{"compound": "monolayer PtS2 on a polar monolayer of α-In2Se3-type Al2Te3", "system": "2×2 on √3×√3 cells, rotated by 30°, the polar layer strained to fit, the polar layer's dipole away from PtS2, which lies on its sixfold side", "method": "rev-vdW-DF2", "remark": "not checked against measurements; sensitive to the choice of valence shells", "interlayer binding energy E_b [meV Å⁻²]": 15.01, "distance from the top atomic plane of the lower layer to the bottom atomic plane of the upper layer [Å]": 3.420}
{"compound": "amorphous 2:1:2 indium-gallium-zinc oxide", "system": "O atom (neighbours Zn at 1.95 Å (which has 4 O), Ga at 2.15 Å (5 O), In at 2.18 Å (6 O), In at 2.24 Å (6 O); 3.5 Å from the defect) at an O vacancy (charge 0; the missing O was bonded to 2 Ga and 1 Zn; nearest metals Ga at 1.3 Å, Zn at 1.9 Å, Ga at 2.7 Å, Zn at 2.8 Å and In at 3.4 Å)", "method": "HSE06 on r2SCAN geometries", "remark": "such values missed their lab check; a learned potential made the glass; includes a lasting rearrangement of the glass", "nuclear quadrupole coupling constant C_Q of ¹⁷O [MHz]": -2.20, "EFG tensor asymmetry": 0.64}
{"compound": "InGaZnO4", "space_group": "P2/m", "system": "V_Zn-W_In, cation-ordered structure, In site coordinated by 6 O, average distance 2.19 Å, total magnetic moment 1 μB for q = +2 and 0 μB for q = +1", "method": "r2SCAN meta-GGA", "remark": "one charge would lose its carrier to a band; from an extrapolated curve; such barriers missed their lab check, and real ones can be far lower", "E_b (Marcus), electron capture, q = +2 [eV]": 1.67, "hole capture barrier from Marcus theory (initial charge state +1) [eV]": 0.27}
{"compound": "Al3Zr", "space_group": "I4/mmm", "system": "freestanding 0.42-nm-thick (110)-oriented thin film, D023, 3 atomic planes, Al termination on top and bottom", "method": "PBEsol on rescaled r2SCAN geometries", "remark": "this method missed its lab check on elements' work functions; partly reconstructed from the ideal cut", "work function Φ [eV]": 4.35}
{"compound": "O vacancy with added 2 H near the interface of Al-doped HfO2/SiO2 on Si(001)", "system": "0.5 Å into the amorphous SiO2 from interface 2, the first interface of SiO2 with HfO2", "method": "r2SCAN meta-GGA", "remark": "one site in one model; shallow levels aren't counted", "charge state of lowest formation energy over the whole Si band gap [e]": 0.00}
{"compound": "the reaction HCl* → Cl* + H* on Rh(211) precovered with 5.6 Cl per nm²", "system": "1.07 nm² cell", "method": "rev-vdW-DF2", "remark": "not checked against measurements", "energy change of the surface reaction, each species adsorbed on its own [eV]": -0.53}
{"compound": "Ta2C", "space_group": "P-3m1", "system": "Pt impurity, chemical-potential range limited by precipitation of the pure elements or by vacancies forming spontaneously, without other compounds as competing phases", "method": "r2SCAN meta-GGA", "remark": "this method missed its lab check; this route is in doubt", "equilibrium E_a for Ta-vacancy-assisted diffusion from the ground-state site, Ta-rich [eV]": 7.53, "Q (V_Ta mechanism, equilibrium, C-rich, from the most stable site) [eV]": 6.44}
{"compound": "Zn_2 cluster on the clean GaN(10-10) surface", "system": "lowest-energy 2D structure, lying flat", "method": "r2SCAN+rVV10", "shortest Zn-Zn bond length in the cluster [Å]": 2.85, "shortest bond length to surface N [Å]": 2.06, "sum of the Bader charges of the cluster atoms [e]": 0.55, "cluster-projected net spin moment, Hirshfeld scheme [μ_B]": 0.0, "adhesion energy relative to the free cluster frozen in its supported geometry (positive = bound) [eV]": 2.28}
{"compound": "amorphous 4:1:1 indium-gallium-zinc oxide", "system": "O atom (neighbours Zn at 1.96 Å (which has 5 O), In at 2.04 Å (5 O), In at 2.06 Å (6 O); 3.15 Å from the defect) at an O vacancy holding one H (charge -1; as H on metal; the missing O was bonded to 3 In; nearest metals In at 1.4 Å, In at 2.2 Å, In at 2.6 Å, In at 3.6 Å and Ga at 3.8 Å)", "method": "r2SCAN meta-GGA", "remark": "such values missed their lab check; a learned potential made the glass; metals trap two of the electrons, and in HSE06 such forms are almost never as stable as charge +1; includes a lasting rearrangement of the glass", "nuclear quadrupole coupling constant C_Q of ¹⁷O [MHz]": 5.47, "EFG tensor asymmetry": 0.27}
{"compound": "Si(110) slab with H atoms on the remaining surface sites", "system": "band of the bend of SiH bonded to three Si (2 modes per cell) at the reacting site after the step Ge2H6(g) → Ge2H5* + H* (at two bonded surface atoms (bare Si and bare Si)), cell area 1.3 nm²", "method": "r2SCAN+rVV10", "remark": "not checked against measurements; the product may have lower forms", "surface-normal component of the infrared intensity per cell [km/mol]": 34}
{"compound": "single S_Si defect in the first atomic layer of Ni/Si-terminated NiSi(010)", "system": "unit cell with b < a < c", "method": "rev-vdW-DF2", "signed vertical distance of S above the clean slab's top atoms [Å]": 0.22, "distance of S from the ideal lattice position [Å]": 0.24, "r(S–nearest Ni) [Å]": 2.17, "net charge on sulfur (Bader partitioning) [e]": -0.53, "maximum displacement of the host atoms [Å]": 0.13}
{"compound": "monoclinic ZrO2", "space_group": "P21/c", "system": "Be on Zr's site, charge -1, spin 1/2, about C1 symmetry, nucleus: Be with 3 O at 1.53 to 1.57 Å and 1 Zr at 2.61 Å, part of the defect, 3.27 Å from the atom with the most spin", "method": "DD-PBE0 on HSE06 geometries", "remark": "this charge is never the stable one", "isotropic hyperfine coupling constant for ⁹Be [MHz]": 0.11, "⁹Be anisotropic hyperfine parameter b (A∥ = a + 2b) [MHz]": -0.25, "⁹Be nuclear quadrupolar coupling constant C_Q [MHz]": 2.03, "Voronoi spin population of the atom [electrons]": 0.000}